* bare RuAl(110), surface Ru atom (bonded to 6 Al and 4 Ru, and to C and O of the adsorbate; 0.1 Å above the adsorbate-free surface's top heavy atom; one of 2 alike) beside intact adsorbed Co(CO)3(NO), coverage 1.00 per nm²: r²SCAN ΔSCF on r²SCAN+rVV10 geometries (remark: its lab check passed, but had no case like this; its calibration, in a metal, may not carry over; at best metastable, as a reacted form is lower) BE(Ru 3d5/2) relative to the Fermi edge with single-line experimental calibration 278.85 eV
* Ir(111)-(2×2) with 0.25 ML of O in fcc sites, O atom (in OH; bonded to H, and to Ir of the surface; accepting an H bond from O) of reacted H2O2 (split into 2 × OH (on Ir)), surface coverage 0.98 nm⁻²: PBEsol ΔSCF on r²SCAN+rVV10 geometries (remark: other products may be lower) BE(O 1s) relative to the Fermi edge with single-line experimental calibration 530.34 eV
* aqueous acid–base equilibrium [Mn(OH)3(H2O)3] ⇌ H⁺ + [Mn(OH)4(H2O)2]⁻: PBE0-D3(BJ)/SMD//B3LYP-D4 with 12 explicit outer waters (remark: the same calculation in ωB97M-V/SMD missed its lab check; the method's mean absolute error on like measurements is 2.2 log units) negative base-10 logarithm of the acid dissociation constant at 25 °C 5.6
* a-InGaO (In:Ga = 1:5), Ga atom (bonded to 4 O; 2.94 Å from the defect) at interstitial H (charge +1; as a hydroxyl; nearest metals Ga at 2.4 Å, Ga at 2.5 Å, In at 2.5 Å, Ga at 2.8 Å and Ga at 2.9 Å): DFT (r2SCAN) (remark: such values missed their lab check; a learned potential made the glass) ⁷¹Ga NMR quadrupolar coupling parameter C_Q 19.9 MHz, quadrupolar asymmetry 0.07
* InGaZnO4 in a low-density amorphous state at 4.75 g/cm³, Zn atom (neighbours O at 1.89, 1.90 and 1.97 Å; H at 1.84 Å; nearest metal Zn at 2.80 Å; 1.84 Å from the defect) at an O vacancy holding two H (charge +2; as one H on metal and a hydroxyl; the missing O was bonded to 1 In and 3 Zn; nearest metals Zn at 1.9 Å, In at 1.9 Å, Zn at 2.0 Å, Zn at 3.1 Å and Zn at 3.2 Å): HSE06 ΔSCF on r²SCAN geometries (remark: not checked against measurements; a learned potential made the glass; without the cell's charged background, about 0.2 eV higher per unit of positive charge) ΔBE(Zn 2p) relative to the Zn mean in the defect-free film 0.02 eV
* amorphous In-Ga-Zn oxide (In:Ga:Zn = 1:3:2), O atom (bonded to 1 Ga and 3 Zn; to 4 Zn without the defect; 3.45 Å from the defect) at interstitial H (charge +1; as a hydroxyl; nearest metals Ga at 2.5 Å, Zn at 2.7 Å, In at 2.8 Å, Ga at 3.4 Å and Ga at 3.4 Å): DFT (r2SCAN) (remark: not checked against measurements; a learned potential made the glass; without the cell's charged background, about 0.2 eV higher per unit of positive charge; with the core hole its sign may differ) initial-state O 1s core-level binding energy shift relative to the O average in the defect-free film -0.24 eV, O 1s binding energy shift in the initial-state approximation, relative to the same atom without the defect 0.42 eV
* reactant complex of the gas-phase protolysis Al(N(CH3)2)3 + CH3OH → Al(N(CH3)2)2(CH3O) + HN(CH3)2, 2S+1 = 1: PBE0-D3(BJ)//ωB97X-D3(BJ) (remark: not checked against measurements) H_rel (298 K, separated reactants as zero) -66.3 kJ/mol
* diamond (C), K_i diffusion, path: the lowest for long-range travel, charge +1: hybrid DFT (HSE06) (remark: a doubtful electronic state; the same calculation in r2SCAN missed its lab check) lowest eigenvalue of the saddle-point elastic dipole tensor relative to the orientation-averaged ground state (positive for lattice expansion) -31.8 eV, middle principal value of the elastic dipole difference between the transition state and the orientational average of the ground state, positive for expansion -26.1 eV, largest eigenvalue of ΔPij = Pij(saddle) − ⟨Pij(ground state)⟩ averaged over orientations (positive for lattice expansion) 74.9 eV
* CuAl2 (space group I4/mcm), S_i diffusion, in the direction of most rapid transport, [001]: RPBE + harmonic transition-state theory on rescaled r²SCAN geometries and vibrations (remark: not checked against measurements; most of the impurity would be trapped at vacancies, so a measured diffusivity would be lower) log10 diffusivity (m²/s, T = 100 °C) -19.2, log10 diffusivity (m²/s, T = 400 °C) -13.3, log10 diffusivity (m²/s, T = 800 °C) -10.5, effective activation energy of diffusivity, −kB d(ln D)/d(1/T), at 400 °C 0.99 eV, base-10 logarithm of the Arrhenius prefactor for diffusion in m²/s at 400 °C -5.9
* bare Ru(0001), reaction Ta(NMe2)5 → Ta(NMe2)4* + NMe2* (Ta(NMe2)5 = pentakis(dimethylamido)tantalum), 1.01 nm² cell, gas at 10 Pa: transition-state theory on rev-vdW-DF2//r²SCAN+rVV10 (remark: this method missed its lab check on sticking probabilities; crowded by its periodic images) log₁₀ of the net reaction rate per surface site (s⁻¹) at 150 °C, side reactions ignored 4.1, log₁₀ of the net reaction rate per surface site (s⁻¹) at 250 °C, side reactions ignored 4.1, log₁₀ of the net reaction rate per surface site (s⁻¹) at 350 °C, side reactions ignored 2.6, log₁₀ of the net reaction rate per surface site (s⁻¹) at 450 °C, side reactions ignored -0.3
* O(ads) on the (Ni,Si)-terminated (111) face of NiSi, axes b < a < c, 1.3 O atoms/nm², most stable site: rev-vdW-DF2 lowest of the three vibrational frequencies of O (host atoms fixed) 204 cm⁻¹, frequency ν of the second stiffest of the three localized O modes with the host held fixed 540 cm⁻¹, vibrational wavenumber of O in the frozen host (highest of its three modes) 578 cm⁻¹
* CH2N adsorbate on Al3Ta(110), Al-terminated: rev-vdW-DF2 net charge of the adsorbed species by Bader analysis -1.64 e, Δφ on adsorption at 1.4 nm² per adsorbate -0.14 eV, maximum harmonic vibrational wavenumber of the adsorbate 3009 cm⁻¹
* a-InGaZnO (In:Ga:Zn = 4:1:1), In atom (neighbours O at 2.12, 2.15, 2.15 and 2.26 Å; H at 1.79 Å; nearest metal Ga at 3.08 Å; 1.79 Å from the defect) at an O vacancy holding one H (charge +1; as H on metal; the missing O was bonded to 4 In; nearest metals In at 2.0 Å, In at 2.3 Å, In at 2.6 Å, In at 2.6 Å and In at 3.5 Å): LAK ΔSCF on r²SCAN geometries (remark: not checked against measurements; a learned potential made the glass; without the cell's charged background, about 0.2 eV higher per unit of positive charge) ΔBE(In 3d) relative to the In mean in the defect-free film 0.09 eV
* β-Si3N4 (space group P63/m), Ag_Si, spin magnetic moments of 3 and 2 μB in charge states 0 and -1, respectively: DD-r²SCAN (remark: such barriers missed their lab check, and real ones can be far lower) Marcus barrier for hole capture in charge state -1 0.21 eV
* β-SiC, P_Si, N_defect = 1e20 cm^-3, charge state +1, free-carrier scattering omitted: HSE06 (partly with r²SCAN force constants) + T-matrix and Boltzmann transport (remark: the same calculation in r2SCAN missed its lab check on dopants that give free carriers; the defect's scattering is probably a little low) mean inverse phonon lifetime at 2 THz from defect-induced force-constant changes alone 0.0039 ns⁻¹, mean inverse phonon lifetime at 3 THz from defect-induced force-constant changes alone 0.020 ns⁻¹, mean inverse phonon lifetime at 4 THz from defect-induced force-constant changes alone 0.072 ns⁻¹, mean inverse phonon lifetime at 6 THz from defect-induced force-constant changes alone 0.66 ns⁻¹, mean inverse phonon lifetime at 8 THz from defect-induced force-constant changes alone 3.9 ns⁻¹, mean inverse phonon lifetime at 12 THz from defect-induced force-constant changes alone 11 ns⁻¹
* the gas-phase dissociation PdF4⁺ (in loosely held pieces) → PdF3⁺ + F: ωB97M-V//ωB97X-D3(BJ) (remark: not checked against measurements; a ground state's spin is unsure) dissociation energy at 0 K 0.90 eV